{"compound": "La5Ge2Te", "space_group": "Fmmm", "method": "HSE06", "density of states N(E) averaged over approximately E_F ± 0.4 eV [states/eV per atom]": 0.917}
{"compound": "EuPd3", "system": "(111) thin film, about 7 Å thick, with Y for the outermost Eu", "method": "PBEsol", "work function [eV]": 4.3}
{"compound": "Cu2CrS4", "space_group": "I-42m", "method": "r2SCAN-L", "CBM effective mass [mₑ]": 1.66}
{"compound": "stannite-type Cu2CdSiTe4", "system": "substitutional W impurity at the Cu site, 10% W", "method": "r2SCAN", "lattice parameter a [Å]": 6.159, "c-axis lattice parameter [Å]": 11.99, "mean dopant–neighbour distance over the 4 closest atoms [Å]": 2.601, "ΔV_atom/V_atom [%]": 1.529}
{"compound": "NaZn2AlSeS3", "space_group": "Cm", "method": "HSE06", "formation energy per atom [eV per atom]": -1.1}
{"compound": "W2MoGe2Si4", "space_group": "I4mm", "system": "neutral W-on-Ge antisite (next to 4 Mo, 5 Si and 1 W), 36-atom cell", "method": "r2SCAN", "average nearest-neighbor outward relaxation at the defect site [Å]": 0.006, "maximum atomic displacement in the host lattice [Å]": 0.041}
{"compound": "CoPdCuSn", "space_group": "P3m1", "system": "substitutional Ni impurity at the Co site, 1 in 9", "method": "HSE12s", "density of states N(E) averaged over approximately E_F ± 0.4 eV [states/eV per atom]": 0.357}
{"compound": "Zr6RuTe2", "space_group": "P31m", "system": "substitutional Cl impurity at the Te site, 1 in 6", "method": "HSEsol", "density of states N(E) averaged over approximately E_F ± 0.4 eV [states/eV per atom]": 0.556}